Computed values

Compound & Symmetry & System & Method & Remark & Result \\
\hline
V_O + 2 H near the amorphous SiO2/amorphous InGaZnO4 interface, model 2 & - & 1.7 Å into the amorphous SiO2 from interface 1 & HSE06 & one site in one model; shallow levels aren't counted; the passivant doesn't stay bonded at the defect; includes a wider rearrangement of the stack; its depth differs with its charge & lowest-formation-energy charge state with the Fermi level at the valence band edge of amorphous InGaZnO4 4 e; charge state of lowest formation energy at the conduction band minimum of amorphous InGaZnO4 0.00 e \\
amorphous In-Ga-Zn oxide (In:Ga:Zn = 1:1:4) & - & Ga atom (bonded to 4 O at 1.83 to 1.87 Å), defect-free, quenched sample 3 & r²SCAN with semicore states & such values missed their lab check; a learned potential made the glass & ⁷¹Ga C_Q -10.3 MHz \\
clean In2O3(111) slab with the bixbyite structure & - & reaction In* + Hhfac(g) → In(hfac)* + H* (on O) at a top In atom (originally bonded to 5 O), 1.78 nm² cell & HSE06-D3(BJ)//r²SCAN+rVV10 & not checked against measurements; a state may be metastable & ligand uptake energy (negative = exothermic) -2.17 eV \\
β-Si3N4(0001) surface with 6.0 NH2 and 6.0 NH groups per nm² & - & Cl atom (in Cl4H2NSi2; bonded to Si; Cl-Si 2.09 Å) of the adsorbed product of the step N-Si(SiCl3)Cl2* + NH3 → N-Si(SiCl3)Cl(NH2)* + HCl (earlier: Si2Cl6 binds at N-H and loses Cl as HCl; SiCl3 = trichlorosilyl), coverage 0.67 per nm² & r²SCAN on r²SCAN+rVV10 geometries & the product may have lower forms & ground-state QTAIM charge of Cl -0.77 e; final-state partial charge on Cl from Bader analysis, including the charge of the core hole -0.01 e; ΔN_Bader of the adsorbate (core-hole state minus ground state, overestimates charge transfer) 0.14 \\
the reaction Ti(NH2)CpCl3* → TiCp(NH)Cl3* + H* on N/Ti-terminated TiN(100) & - & - & RPBE//rev-vdW-DF2 & - & activation energy (Ea) relative to the adsorbed reactant state 1.50 eV \\
o-HfO2 & #29 & N_O, charge 0, spin 1/2, on the O site with 3 Hf at a mean 2.10 Å, about C1 symmetry, nucleus: Hf with 6 O at 2.04 to 2.23 Å and 1 N at 2.18 Å, 2.18 Å from the atom with the most spin & r²SCAN on HSE06 geometries & the electron may be partly the host's own; the isotropic part lacks core polarization & Hf-177 isotropic HFCC -19.6 MHz; ¹⁷⁷Hf anisotropic hyperfine parameter b (A∥ = a + 2b) -0.71 MHz \\
a-InGaZnO4 (cooling rate 3 K/ps) & - & O atom (bonded to 2 In, 1 Ga and 1 Zn; 3.14 Å from the defect) at an O vacancy holding one H (charge +1; as H on metal; the missing O was bonded to 3 In; nearest metals In at 1.9 Å, In at 2.2 Å, In at 2.3 Å, Ga at 2.9 Å and Ga at 3.5 Å) & LAK on r²SCAN geometries & such values missed their lab check; a learned potential made the glass & ¹⁷O quadrupolar coupling constant C_Q 1.44 MHz \\
oxidative addition step Ir(acac)(CO)2 (g) + HI (g) → IrH(acac)I(CO)2 (g) & - & acac: acetylacetonate & transition-state theory with Eckart tunneling on PW6B95-D3(BJ)//ωB97X-D3(BJ) & the same calculation in ωB97M-V missed its lab check on rates; may be far slower at low pressure & log₁₀ of the rate coefficient in cm³ molecule⁻¹ s⁻¹ at 100 °C in the high-pressure limit -17.7; log₁₀ of the rate coefficient in cm³ molecule⁻¹ s⁻¹ at 200 °C in the high-pressure limit -16.8; log₁₀ of the rate coefficient in cm³ molecule⁻¹ s⁻¹ at 300 °C in the high-pressure limit -16.3; log₁₀ of the rate coefficient in cm³ molecule⁻¹ s⁻¹ at 400 °C in the high-pressure limit -15.8 \\
gas-phase DEA reaction AsF3 + e⁻ → AsF2⁻ + F & - & - & CCSD(T)//ωB97X-D3(BJ) & not checked against measurements & thermodynamic threshold (T = 0 K) 3.89 eV \\
gaseous InMe(hfac)⁻ & - & singlet, anion of: (hexafluoroacetylacetonato)(methyl)indium & B2GP-PLYP-D3(BJ)//ωB97X-D3(BJ) & - & ΔE(singlet → triplet) excluding zero-point energy 0.70 eV \\
the gas-phase ion-pair formation e⁻ + InCl2(NSi2H6) → InCl(NSi2H6)⁺ + Cl⁻ + e⁻ & - & - & PBE0-D3(BJ)//ωB97X-D3(BJ) & not checked against measurements & thermodynamic threshold (T = 0 K) 7.60 eV \\
gaseous InO2⁻ & - & singlet, anion of: indium dioxide & ωB97X-D3(BJ) & - & In–O distance (center to ligand) 1.864 Å; angle between two In–O bonds 180 degrees \\
gas-phase dissociative electron attachment e⁻ + Zn(iPr)2 → Zn(iPr) + iPr⁻ & - & - & CCSD(T)//ωB97X-D3(BJ) & not checked against measurements & thermodynamic threshold (T = 0 K) 2.92 eV \\
O2 Zr1 & #29 & N_i, in the growth that favours it most, with chemical potentials relative to the elements of -1.03 eV for N & r²SCAN with HSE06 band edges & a lower state may be missing; not checked against measurements & E_f(q = -3, EF = E_VBM) 15.11 eV; defect formation enthalpy with the Fermi energy at midgap 5.47 eV \\
amorphous SiOCN with 11 at.% H (Si40O40N18C10H14 model) & - & one Kr atom, at one cell's bottleneck, in a ring of 9 Si, 2 C, 4 N and 3 O atoms, centred 1.82 Å from the nearest atom of the undisturbed glass, closest contact Kr to H 2.44 Å & PBE0-D3(BJ) on r²SCAN+rVV10 geometries & not checked against measurements; the glass is a bond-switching model & Ea for permeation (highest transition state on the easiest route through the glass vs. the free gas) 1.59 eV; diffusion barrier (highest point on the lowest-barrier path through the glass, relative to the lowest-energy site) 1.95 eV \\
dissociation of adsorbed SiCl2CH3 to adsorbed CH3 and SiCl2 on Si-terminated TiSi(210) (lattice constants b < c < a) & - & - & harmonic transition-state theory on optB88-vdW//rev-vdW-DF2 & the same calculation in rev-vdW-DF2 missed its lab check on barriers & lg(k_fwd/s⁻¹) at 200 °C -0.9; lg(k_fwd/s⁻¹) at 300 °C 1.6; lg(k_fwd/s⁻¹) at 400 °C 3.3; log10 of the backward rate constant in site⁻¹ s⁻¹ at 300 °C and unit coverages 8.5 \\
Al1 Ni1 & #221 & in biaxial tension in (100), equal strains in the plane, free along its normal & r2SCAN & past the first instability in r2SCAN & strain energy Es at biaxial strain ε = 20% 535.4 meV/atom; strain energy Es at biaxial strain ε = 22% 631.1 meV/atom; strain energy Es at biaxial strain ε = 24% 729.4 meV/atom; strain energy Es at biaxial strain ε = 26% 828.9 meV/atom; strain energy Es at biaxial strain ε = 28% 928.3 meV/atom \\
gaseous TiF4(AsH3)⁻ & - & doublet, anion of: (arsine)tetrafluorotitanium & ωB97X-D3(BJ) & - & Ti partial atomic charge (Hirshfeld) 0.45 e; Hirshfeld q_min(F) -0.35 e; maximum Hirshfeld partial charge among the F atoms -0.33 e; Hirshfeld charge on the arsine ligand -0.05 e; Hirshfeld spin population on the Ti atom 0.91; Hirshfeld spin population on each F atom 0.02 \\
amorphous SiO2 with 4.1 OH per nm² & - & reaction Mo(CO)6 → Mo(CO)5* + CO at a full inhibitor layer of bis(dimethylamino)dimethylsilane (bound by SiMe2(NMe2)2 + H* → SiC4H12N* + C2H7N; 2.1 per nm²), 1.45 nm² cell & rev-vdW-DF2//r²SCAN+rVV10 & not checked against measurements; one patch of a glass that a learned potential made; the slab has a lower form & apparent barrier (transition state vs. separated reactants) 1.15 eV; reaction barrier from the adsorbed state 1.61 eV; ETS(inhibited) − ETS(uninhibited), each at its best site 0.63 eV; adsorbed-product state energy with respect to the isolated reactants 0.98 eV; ΔE_rxn (separated reactants → separated products) 1.08 eV \\
an isolated pair of neutral H and Ta atoms & - & lowest electronic state found, relative to the separate atoms & scalar-relativistic MP2 & not checked against measurements; lacks spin-orbit coupling, which matters here & pair potential V(r) at r = 1 Å 7.930 eV; pair potential V(r) at r = 1.1 Å 3.947 eV; pair potential V(r) at r = 1.2 Å 1.393 eV; pair potential V(r) at r = 1.3 Å -0.219 eV; pair potential V(r) at r = 1.4 Å -1.215 eV \\
amorphous In-Ga-Zn oxide (In:Ga:Zn = 4:1:1) & - & O atom (bonded to 4 In; 3.44 Å from the defect) at an O vacancy holding one H (charge -1; as H on metal; the missing O was bonded to 1 In and 2 Ga; nearest metals Zn at 1.7 Å, In at 1.8 Å, In at 2.3 Å, In at 2.4 Å and Ga at 3.5 Å) & LAK on r²SCAN geometries & such values missed their lab check; a learned potential made the glass; metals trap two of the electrons, and in HSE06 such forms are almost never as stable as charge +1 & ¹⁷O quadrupolar coupling constant C_Q 0.68 MHz \\
amorphous indium gallium zinc oxide with an atomic ratio of In:Ga:Zn = 2:1:2 & - & O atom (bonded to 1 In, 1 Ga and 2 Zn at 1.85 to 2.15 Å), defect-free, quenched sample 4 & HSE06 on r²SCAN geometries & such values missed their lab check; a learned potential made the glass & ¹⁷O quadrupolar coupling constant C_Q -3.11 MHz \\
NiO (100) surface, no adsorbates & - & 1.38 nm² cell & r²SCAN+rVV10 & - & HOMO level of the slab's upper half relative to vacuum -4.80 eV; lowest empty level of the top half of the slab, measured from vacuum -2.91 eV \\
SiO2 on the polar faces of 4H-SiC & - & Si atom (bonded to 4 O at 1.60 to 1.64 Å; 4.7 Å into the amorphous SiO2 from the interface at the C face (000-1) of 4H-SiC) in a stack & HSE06 ΔSCF & atoms' shifts narrowly missed their lab check; one small model of the interface; the frozen core made Si's shifts 12% too large in test molecules; includes this model's interface dipole & silicon 2p binding energy minus its average over the interior of the 4H-SiC 2.50 eV \\